First-principles data

When an O atom (bonded to 3 Ga; 2.33 Å from the defect) at an O vacancy holding two H (charge +2; as one H on metal and a hydroxyl; the missing O was bonded to 4 Ga; nearest metals Ga at 1.8 Å, Ga at 2.0 Å, Ga at 2.2 Å, Ga at 2.2 Å and Ga at 3.3 Å) in amorphous indium gallium oxide with an atomic In:Ga ratio of 1:2 is calculated with LAK on r2SCAN geometries (remark: such values missed their lab check; a learned potential made the glass), the quadrupole coupling C_Q of ¹⁷O is 6.35 MHz.
We ran HSE06 on r2SCAN geometries on an O atom (of a hydroxyl; neighbours Zn at 1.86 Å (which has 3 O), Zn at 1.96 Å (5 O); H at 0.983 Å; 0.98 Å from the defect) at interstitial H (charge +1; as a hydroxyl; nearest metals Zn at 2.3 Å, Zn at 2.4 Å, Ga at 2.5 Å, Ga at 2.8 Å and In at 3.2 Å) in amorphous InGaZnO4 (cooled at 270 K/ps) (remark: such values missed their lab check; a learned potential made the glass) and found that its quadrupole coupling C_Q of ¹⁷O is 6.45 MHz and its field-gradient asymmetry η is 0.34.
When an O atom (bonded to 1 Ga and 3 Zn; 3.28 Å from the defect) at an O vacancy holding two H (charge +2; as one H on metal and a hydroxyl; the missing O was bonded to 1 In, 1 Ga and 2 Zn; nearest metals Ga at 1.9 Å, Zn at 2.0 Å, Zn at 2.2 Å, In at 3.1 Å and Ga at 3.5 Å) in amorphous In-Ga-Zn-O (In:Ga:Zn = 1:3:6) is calculated with HSE06 on r2SCAN geometries (remark: such values missed their lab check; a learned potential made the glass), the quadrupole coupling C_Q of ¹⁷O is 4.00 MHz.
We ran r2SCAN meta-GGA on an O atom (bonded to 2 In and 1 Ga at 1.79 to 2.11 Å) in amorphous indium gallium oxide with an atomic In:Ga ratio of 1:1 (non-defective cell, melt-quench realization 2) (remark: such values missed their lab check; a learned potential made the glass) and found that its quadrupole coupling C_Q of ¹⁷O is 4.44 MHz and its field-gradient asymmetry η is 0.76.
We ran HSE06 on r2SCAN geometries on an O atom (bonded to 2 In and 1 Ga; 3.45 Å from the defect) at interstitial H (charge +1; as a hydroxyl; nearest metals Zn at 2.3 Å, Zn at 2.5 Å, Zn at 2.5 Å, In at 2.6 Å and Ga at 2.7 Å) in amorphous In-Ga-Zn oxide (In:Ga:Zn = 1:1:4) (remark: such values missed their lab check; a learned potential made the glass) and found that its quadrupole coupling C_Q of ¹⁷O is 4.71 MHz.
We ran HSE06 on r2SCAN geometries on an O atom (bonded to 1 In and 3 Zn at 1.94 to 2.42 Å) in amorphous In-Zn oxide (In:Zn = 1:5) (defect-free, quenched sample 1) (remark: such values missed their lab check; a learned potential made the glass) and found that its quadrupole coupling C_Q of ¹⁷O is 4.12 MHz.
We ran HSE06 on r2SCAN geometries on an O atom (bonded to 1 In, 1 Ga and 2 Zn; 2.85 Å from the defect) at an O vacancy (charge +2; the missing O was bonded to 1 In, 1 Ga and 2 Zn; nearest metals Zn at 2.0 Å, Zn at 2.3 Å, In at 2.6 Å, Ga at 2.6 Å and In at 3.3 Å) in amorphous In-Ga-Zn oxide (In:Ga:Zn = 3:1:2) (remark: such values missed their lab check; a learned potential made the glass) and found that its quadrupole coupling C_Q of ¹⁷O is -3.08 MHz.
We ran HSE06 on r2SCAN geometries on an O atom (bonded to 3 In and 1 Zn at 2.02 to 2.35 Å) in amorphous In-Ga-Zn-O (In:Ga:Zn = 2:2:1) (non-defective cell, melt-quench realization 6) (remark: such values missed their lab check; a learned potential made the glass) and found that its quadrupole coupling C_Q of ¹⁷O is -1.99 MHz.